DFT results

With DFT (r2SCAN), we obtain for BaMg₂As₂O₈ in R3̄ a me* of 0.45 mₑ.
Calculations on Ge₃SeTe₂ in I4/mmm with GW (G0W0@HSE06) (remark: doubtful: the gap is so narrow that the bands may be crossed or inverted) yield a computed direct band gap of 0.182 eV.
Calculations on CaMg₅GaSn intermetallic in C2/c with DFT (r2SCAN) yield an electronic DOS in a window of about ±0.4 eV centered on the Fermi energy of 0.324 states/eV per atom, a Voigt–Reuss–Hill shear modulus of 26.22 GPa, a Hill-averaged Young's modulus of 65.11 GPa, a Poisson's ratio (Voigt–Reuss–Hill average) of 0.241, a longitudinal acoustic velocity (polycrystalline average) of 5.079 km/s and a polycrystalline shear wave velocity of 2.965 km/s.
Calculations on Al3Cu4 in I4/mmm with DFT (LDA) yield an electronic DOS in a window of about ±0.2 eV centered on the Fermi energy of 0.188 states/eV per atom.
Calculations on HT-TiPtGe in Pnma (-2.25% biaxial strain in the (001) plane) with DFT-PBEsol yield a computed bandgap energy of 0.00 eV.
With B3PW91, we obtain for Hf2SnSe6 in C2/m a computed direct band gap of 1.802 eV.
With hybrid DFT (HSE06), we obtain for CrAu₂ intermetallic in I4/mmm a computed bandgap energy of 0.00 eV.
With LAK, we obtain for FeNi₅As (iron nickel arsenide) in P4/mmm an electronic DOS in a window of about ±0.2 eV centered on the Fermi energy of 0.513 states/eV per atom, a spin polarization around the Fermi energy of -35.59 % and a max. atomic spin moment ms of 3.394 μB.
With r2SCAN+D3(BJ), we obtain for W₃SeS in Cmcm (on the lattice of Nb3SeS) (remark: doubtful) an electronic DOS in a window of about ±0.2 eV centered on the Fermi energy of 0.899 states/eV per atom.
With PET-OMat-S (machine-learned potential), we obtain for Cs₃SbBr₆ in Fm3̄m a volume per atom of 48.4 A^3/atom.
With MS2, we obtain for Cs₂AuH₅ (cesium gold hydride) in I4mm (-1% biaxial strain in the (001) plane) a volume per atom of 22.8 A^3/atom.
Calculations on BaAu2HfSe4 in I222 with hybrid DFT (HSE06) yield a length of lattice vector a of 6.470 angstrom, a unit cell dimension b of 8.508 angstrom, a lattice parameter c of 8.573 angstrom, a density ρ of 7.218 g/cc and an average distance from each atom to its closest neighbor of 2.581 angstrom.
Calculations on KLaSn₂O₆ (potassium lanthanum tin oxide) in P4/mmm with DFT (r2SCAN) yield a volume per atom of 13.4 A^3/atom.
With PET-OMAD-S (machine-learned potential), we obtain for Ti₈GaC₄ (titanium gallium carbide) in I4/m a formation energy from the elements of -0.75 eV per atom.
With DFT-PBEsol, we obtain for Ti₅ZnSn₂ intermetallic in I4/mmm a formation energy from the elements of -0.19 eV per atom.
Calculations on BeSe₂ (beryllium selenide) in Pa3̄ (at 2 GPa) with PET-MAD-S 1.6 (machine-learned potential) yield an enthalpy difference with respect to the Pnnm structure of -28.19 meV/atom.
With DFT-PBEsol, we obtain for Rh₅Ge (rhodium germanide) in C2/m (at 3 GPa) a volume per atom of 13.4 A^3/atom.
Calculations on Pt₃SSe₃Te₂ in Cm with r2SCAN+rVV10 (remark: doubtful: it includes the strain energy of another functional's geometry) yield a formation energy from the elements of -0.42 eV per atom.
Calculations on Nb2CSe2 in R-3m (+2% biaxial strain in the (0001) plane, other dimensions held) with DFT (LDA) (remark: doubtful: the average over energy may be far from the value at the Fermi level itself, and can even change the other way) yield an electronic DOS in a window of about ±0.2 eV centered on the Fermi energy of 0.255 states/eV per atom.
Calculations on Li₂SrSnSe₄ (lithium strontium tin selenide) in I4̄2m with rMS-RPBEl yield a volume per atom of 26.8 A^3/atom.
With DFT (r2SCAN), we obtain for RbCo3O6 in C2/m (-2% biaxial strain in the (010) plane) a magnetization M of 0.20 μ_B/atom.
Calculations on ZrCo₅ intermetallic in F4̄3m (-3.6% uniaxial strain along [111]) with EAM (force field) yield an E_strain of 10.97 meV/atom and an applied uniaxial stress (σ > 0 for tension) of -7.813 GPa.
With DFT-PBEsol, we obtain for RuPtNi₃Al₅ intermetallic in P4mm an electronic DOS in a window of about ±0.2 eV centered on the Fermi energy of 0.410 states/eV per atom.
With DFT (r2SCAN), we obtain for Fe4RhPd3 in P4/mmm a density ρ of 9.777 g/cc, an average distance from each atom to its closest neighbor of 2.640 angstrom, a length of lattice vector a of 2.763 angstrom, a lattice parameter c of 14.36 angstrom and a mean Rh-site bond distance (CN = 12) of 2.647 angstrom.
With MACE-MPA-0 (machine-learned potential), we obtain for Re₄Fe₇RhSi₄ (rhenium iron rhodium silicide) in P4̄3m (remark: without LO-TO splitting) a highest phonon wavenumber at q = 0 (without LO–TO splitting) of 347 cm⁻¹.
Calculations on alpha-WO₃ in P4/ncc (+1.5% uniaxial strain along [001]) with DFT-PBEsol (remark: doubtful) yield an orientationally averaged effective hole mass (harmonic average) of 1.786 mₑ.
With DFT (r2SCAN), we obtain for BiSbO₄ in Cmmm a Voigt–Reuss–Hill shear modulus of 64.10 GPa, a Hill-averaged Young's modulus of 169.9 GPa, a Poisson's ratio (Voigt–Reuss–Hill average) of 0.326, a longitudinal acoustic velocity (polycrystalline average) of 5.690 km/s and a polycrystalline shear wave velocity of 2.894 km/s.
With WC, we obtain for AgSnTlS3 in Cmcm (-0.8% biaxial strain in the (001) plane) a computed bandgap energy of 0.35 eV.
With MS1, we obtain for V₃MoN₂ (vanadium molybdenum nitride) in P3m1 a formation energy from the elements of -0.68 eV per atom.
Calculations on TlGaSSe in P3m1 with HSE06+D3 yield a volume per atom of 26.2 A^3/atom.
Calculations on GeNiSi in Pnma with DFT (LDA) yield an electronic DOS in a window of about ±0.4 eV centered on the Fermi energy of 0.319 states/eV per atom.
With HSE06+D3(BJ), we obtain for CuS₂C₂O₆H₆ in P1̄ a magnetization M of 0.06 μ_B/atom.